## W2MoSi6 (Immm), (001) surface plane, film thickness 14.5 Å
LDA results
remark: doubtful: it includes the strain energy of another functional's geometry
γ_surf: 3.16 J/m²

## PbSnOF2 (Pmmn), (100) surface plane, film thickness 15.9 Å
PBEsol results
γ_surf: 0.29 J/m²

## In2AlPAs2 (Imm2), (010) surface plane, film thickness 12.5 Å
MACE-MPA-0 (machine-learned potential) results
γ_surf: 0.47 J/m²

## Ge2BiSbTe5 (Cm), (010) surface plane, film thickness 6.0 Å
PBEsol results
γ_surf: 0.15 J/m²

## alpha-cristobalite-like CO2, (001) surface plane, film thickness 7.1 Å
WC results
γ_surf: -0.15 J/m²

## Ga2Al3P4As (R3m), (11-20) surface, 7.8 Å film
PBEsol results
γ_surf: 0.89 J/m²

## rock-salt CrN, (110) surface plane, film thickness 8.6 Å
PET-OMat-S (machine-learned potential) results
remark: not the ground state
γ_surf: 1.53 J/m²

## Li5NCl2 (R-3m), (11-20) surface plane, film thickness 9.0 Å
r²SCAN+D3(BJ) results
γ_surf: 0.73 J/m²

## Ta2TiC3 (Immm), (001) surface, 9.4 Å film
PBEsol results
remark: doubtful: it includes the strain energy of another functional's geometry
γ_surf: 4.14 J/m²

## RhIrO4 (Cmmm), (100) surface plane, film thickness 9.6 Å
revPBE results
remark: doubtful: it includes the strain energy of another functional's geometry
γ_surf: 1.34 J/m²

## delafossite AgAlO2 (R-3m), (11-20) surface plane, film thickness 5.8 Å
PBEsol results
γ_surf: 1.29 J/m²

## VNiP (F-43m), (110) surface, 7.6 Å film
PBE results
remark: doubtful: it includes the strain energy of another functional's geometry
γ_surf: 1.42 J/m²